Calculated properties

InScY2N4 (R3m, rhombohedral), (11-20) facet, 8.4 Å thick film by GGA-PBEsol => mean distance to the nearest neighbour 2.207 Å, distance between the film's outermost nuclei 6.770 Å, shortest distance between two atoms 2.039 Å
CdTeMoO6 (P-421m, tetragonal), nanosheet, 1L by PBE+D3(BJ) => mean distance to the nearest neighbour 1.877 Å, height between the outermost atoms 7.915 Å, lattice constant a 5.286 Å
rocksalt lead(II) telluride, (001) facet, 6.4 Å thick film by GGA-PBEsol => mean distance to the nearest neighbour 2.993 Å, distance between the film's outermost nuclei 3.332 Å, shortest distance between two atoms 2.993 Å
AlN (P-6m2), sheet, 2 layers by rVV10 => mean distance to the nearest neighbour 1.811 Å, height between the outermost atoms 3.040 Å, mean spacing of the layers 3.023 Å
chalcostibite copper antimony disulfide (Pnma, orthorhombic), (010) facet, 5.7 Å thick film by GGA-PBE => mean distance to the nearest neighbour 2.299 Å, distance between the film's outermost nuclei 3.938 Å, shortest distance between two atoms 2.232 Å
TiGeO4 (Cmmm, orthorhombic), (010) facet, 12.9 Å thick film by GGA-PBEsol => mean distance to the nearest neighbour 1.865 Å, distance between the film's outermost nuclei 12.36 Å, shortest distance between two atoms 1.800 Å
NbTaHfC3 (P3m1, trigonal), (11-20) facet, 4.8 Å thick film by GGA-PBEsol => mean distance to the nearest neighbour 2.162 Å, distance between the film's outermost nuclei 3.186 Å, shortest distance between two atoms 2.089 Å
copper indium sulfide (P63/mmc, hexagonal), (11-20) facet, 7.9 Å thick film by GGA-PBE => mean distance to the nearest neighbour 2.254 Å, distance between the film's outermost nuclei 7.418 Å, shortest distance between two atoms 2.155 Å
Hg3SeTe2 (P3m1, trigonal), (11-20) facet, 6.8 Å thick film by GGA-PBEsol => mean distance to the nearest neighbour 2.700 Å, distance between the film's outermost nuclei 5.045 Å, shortest distance between two atoms 2.598 Å
ordered Zr0.5Ti0.5Se2 (P2/m, monoclinic), nanosheet, 1L by PBE+D3(BJ) => mean distance to the nearest neighbour 2.592 Å, height between the outermost atoms 3.215 Å, lattice constant a 3.619 Å, lattice constant b 6.268 Å
PtSnS2Se2 (C2/m, monoclinic), nanosheet, 1L by PBE+D3(BJ) => mean distance to the nearest neighbour 2.480 Å, height between the outermost atoms 3.145 Å, lattice constant a 3.678 Å, lattice constant b 6.345 Å
copper(II) oxide (P42/mmc, tetragonal), (101) facet, 7.6 Å thick film by GGA-PBEsol => mean distance to the nearest neighbour 1.855 Å, distance between the film's outermost nuclei 6.056 Å, shortest distance between two atoms 1.819 Å
Cr3Te2Se (P-6m2, hexagonal), (11-20) facet, 5.7 Å thick film by GGA-PBEsol => mean distance to the nearest neighbour 2.621 Å, distance between the film's outermost nuclei 3.797 Å, shortest distance between two atoms 2.515 Å
tantalum diarsenide (C2/m, monoclinic), (100) facet, 8.1 Å thick film by r²SCAN => mean distance to the nearest neighbour 2.608 Å, distance between the film's outermost nuclei 6.888 Å, shortest distance between two atoms 2.531 Å
rutile TiO2 (P42/mnm), (110) surface, 6.4 Å film by LDA => mean distance to the nearest neighbour 1.837 Å, distance between the film's outermost nuclei 5.932 Å, shortest distance between two atoms 1.764 Å
Mg5CdO6 (C2/m), (100) surface, 9.2 Å film by GGA-PBE => mean distance to the nearest neighbour 2.082 Å, distance between the film's outermost nuclei 8.092 Å, shortest distance between two atoms 2.035 Å
w-boron nitride, (10-10) facet, 6.6 Å thick film by GGA-PBE => mean distance to the nearest neighbour 1.424 Å, distance between the film's outermost nuclei 7.928 Å, shortest distance between two atoms 1.424 Å
InSb3Se2Te4 (Pm, monoclinic), nanosheet, 1L by PBE+D3(BJ) => mean distance to the nearest neighbour 2.912 Å, height between the outermost atoms 7.240 Å, lattice constant a 4.159 Å, lattice constant b 7.162 Å
VMnC2 (P-6m2, hexagonal), (11-20) facet, 8.0 Å thick film by GGA-PBEsol (remark: doubtful) => mean distance to the nearest neighbour 1.939 Å, distance between the film's outermost nuclei 6.677 Å, shortest distance between two atoms 1.837 Å
α-PbO2-type germania (Pbcn, orthorhombic), (100) facet, 4.4 Å thick film by GGA-PBE => mean distance to the nearest neighbour 1.774 Å, distance between the film's outermost nuclei 4.157 Å, shortest distance between two atoms 1.752 Å
palladosilicide (palladium silicide), (10-10) facet, 11.1 Å thick film by LDA => mean distance to the nearest neighbour 2.388 Å, distance between the film's outermost nuclei 9.527 Å, shortest distance between two atoms 2.328 Å
Ti4C3N (R-3m), (11-20) surface, 7.6 Å film by GGA-PBEsol => mean distance to the nearest neighbour 2.060 Å, distance between the film's outermost nuclei 6.086 Å, shortest distance between two atoms 1.996 Å
hcp copper (P63/mmc, hexagonal), (0001) facet, 6.2 Å thick film by GGA-PBEsol => mean distance to the nearest neighbour 2.512 Å, distance between the film's outermost nuclei 4.086 Å, shortest distance between two atoms 2.512 Å
Pt2Mo-type VNi2 (Immm), (100) surface, 5.1 Å film by GGA-PBE => mean distance to the nearest neighbour 2.421 Å, distance between the film's outermost nuclei 3.624 Å, shortest distance between two atoms 2.404 Å
CuPt-ordered InAlP2 (R3m), (11-20) surface, 6.1 Å film by GGA-PBE => mean distance to the nearest neighbour 2.404 Å, distance between the film's outermost nuclei 4.656 Å, shortest distance between two atoms 2.340 Å
Bi3SbTe6 (Pm, monoclinic), nanosheet, 2-layer by PBE+D3(BJ) => mean distance to the nearest neighbour 3.060 Å, height between the outermost atoms 17.68 Å, mean spacing of the layers 10.15 Å
AlBNSb (R3m, rhombohedral), (11-20) facet, 6.8 Å thick film by GGA-PBEsol => mean distance to the nearest neighbour 1.774 Å, distance between the film's outermost nuclei 6.218 Å, shortest distance between two atoms 1.421 Å
CSi3 (P3m1, trigonal), (11-20) facet, 6.8 Å thick film by r²SCAN => mean distance to the nearest neighbour 1.968 Å, distance between the film's outermost nuclei 6.679 Å, shortest distance between two atoms 1.799 Å
Zn2Hg2S3Se (P3m1, trigonal), (11-20) facet, 4.1 Å thick film by GGA-PBE => mean distance to the nearest neighbour 2.361 Å, distance between the film's outermost nuclei 2.534 Å, shortest distance between two atoms 2.273 Å
In2GaAl3N6 (P31m), (10-10) surface, 4.9 Å film by GGA-PBE => mean distance to the nearest neighbour 1.901 Å, distance between the film's outermost nuclei 3.287 Å, shortest distance between two atoms 1.818 Å
tin antimonide (I-4m2, tetragonal), (100) facet, 8.9 Å thick film by GGA-PBEsol => mean distance to the nearest neighbour 2.985 Å, distance between the film's outermost nuclei 5.897 Å, shortest distance between two atoms 2.972 Å
CoNiSi2 (Pmn21), (010) surface, 10.3 Å film by r²SCAN => mean distance to the nearest neighbour 2.254 Å, distance between the film's outermost nuclei 9.319 Å, shortest distance between two atoms 2.244 Å